Calculations on TiRhPtZn [I-4m2] with GGA-PBEsol yield a formation enthalpy of -0.76 eV atom⁻¹. With GGA-PBEsol, we obtain for ScAu2Ga7 [I4/mmm] a formation enthalpy of -0.33 eV atom⁻¹. With rVV10, we obtain for Cs3Ag2Cl3IBr [I-4m2] (remark: doubtful: it includes the strain energy of another functional's geometry) a formation enthalpy of -1.45 eV atom⁻¹. With r²SCAN, we obtain for Li2CdGeSe2Te2 [Fmm2] a formation enthalpy of -0.74 eV atom⁻¹. Calculations on Hf4CuAl [P4/mmm] with optB88-vdW (remark: doubtful: it includes the strain energy of another functional's geometry) yield a formation enthalpy of -0.19 eV atom⁻¹. Calculations on Ru2CoSi [F-43m] with optPBE-vdW yield a formation enthalpy of 0.08 eV atom⁻¹. Calculations on Hf2TiSe6 [C2/m] with r²SCAN+D3(BJ) yield a formation enthalpy of -1.47 eV atom⁻¹. Calculations on MnNi3Co2 [Amm2] with r²SCAN (remark: doubtful) yield a formation enthalpy of -0.04 eV atom⁻¹. With r²SCAN-L, we obtain for PtPd2Cu9 [P4/mmm] (remark: doubtful: it includes the strain energy of another functional's geometry) a formation enthalpy of -0.11 eV atom⁻¹. With GGA-PBEsol, we obtain for Rb2Ge2Se5 [P21/c] a formation enthalpy of -0.67 eV atom⁻¹. With r²SCAN, we obtain for YO2 [C2/m] a formation enthalpy of -3.30 eV atom⁻¹. With TPSS, we obtain for Ba5Al6 [P-6m2] (remark: doubtful: it includes the strain energy of another functional's geometry) a formation enthalpy of -0.21 eV atom⁻¹. Calculations on SrGa2As2 [P63/mmc] with r²SCAN yield a formation enthalpy of -0.78 eV atom⁻¹. Calculations on HfSn2S4Se2 [P-3m1] with rev-vdW-DF2 yield a formation enthalpy of -0.84 eV atom⁻¹. Calculations on Hf3TaSe8 [P-3m1] with MS-B86bl (remark: doubtful: it includes the strain energy of another functional's geometry) yield a formation enthalpy of -1.13 eV atom⁻¹. Calculations on Pb4SnSTe4 [I4mm] with TM (remark: doubtful: it includes the strain energy of another functional's geometry) yield a formation enthalpy of -0.37 eV atom⁻¹. With r²SCAN, we obtain for MgCu2PbSe4 [I-4] a formation enthalpy of -0.56 eV atom⁻¹. As measured, USb2 (P4/nmm) has a formation enthalpy of -41.5 kcal/mol (298.15 K). With DFT-LDA, we obtain for uranium diantimonide (USb2) [Pa-3] (remark: doubtful: it includes the strain energy of another functional's geometry) a formation enthalpy of 0.46 eV atom⁻¹. Calculations on PdPtNiSi3 [Pmm2] with mBEEF yield a formation enthalpy of -0.31 eV atom⁻¹. Calculations on CuInSeS [P1] (ordered P1 structure with 58% unlike-atom pairs) with PET-OMat-S (machine-learned potential) yield a formation enthalpy of -0.44 eV atom⁻¹. Measurements on HgSe (F-43m) find a formation enthalpy of -59.413 kJ/mol, or -0.30789 eV/atom (sphalerite, 298 K). With r²SCAN, we obtain for zinc-blende HgSe [F-43m] (remark: doubtful) a formation enthalpy of -0.24 eV atom⁻¹. With rVV10, we obtain for VCrCo6 [P-6m2] a formation enthalpy of -0.09 eV atom⁻¹. Calculations on trihydrogen hexacyanocobaltate (CoC6N6H3) [P-31m] with revTPSS (remark: doubtful: it includes the strain energy of another functional's geometry) yield a formation enthalpy of 0.32 eV atom⁻¹. Calculations on KIrS2 [P63/mmc] with WC (remark: doubtful: it includes the strain energy of another functional's geometry) yield a formation enthalpy of -0.77 eV atom⁻¹.